DFT results

Formula	Space group	Case	Method	Remark	Result
AlN	-	substitutional calcium impurity at the aluminum site paired with an interstitial hydrogen atom, q = -1, S = 1/2, approximate Cs symmetry	r²SCAN on HSE06 geometries	this charge is never the stable one	spin population summed over all Al atoms 0.07 electrons; spin population summed over all Ca atoms 0.00 electrons; spin population summed over all H atoms 0.48 electrons; spin population summed over all N atoms 0.45 electrons
alpha-Al₂O₃	-	substitutional nitrogen impurity at the oxygen site paired with a substitutional zinc impurity at the aluminum site, 0 charge state, S = 1, near-C1 symmetry	PBEsol on HSE06 geometries	-	spin population summed over all Al atoms 0.04 electrons; spin population summed over all N atoms 1.36 electrons; spin population summed over all O atoms 0.54 electrons; spin population summed over all Zn atoms 0.07 electrons
monoclinic ZrO₂	P2₁/c	substitutional aluminum impurity at the zirconium site paired with an interstitial fluorine atom, q = -1, S = 1/2, approximately C1 symmetry	HSE06	this charge is never the stable one	spin population summed over all Al atoms 0.00 electrons; spin population summed over all F atoms 0.00 electrons; spin population summed over all O atoms 1.04 electrons; spin population summed over all Zr atoms -0.04 electrons
anatase TiO₂	-	substitutional aluminum impurity at the titanium site paired with a substitutional yttrium impurity at the titanium site, q = -1, S = 1/2, approximate Cs symmetry	PBEsol on HSE06 geometries	this charge is never the stable one	spin population summed over all Al atoms -0.01 electrons; spin population summed over all O atoms 1.03 electrons; spin population summed over all Ti atoms -0.03 electrons; spin population summed over all Y atoms 0.00 electrons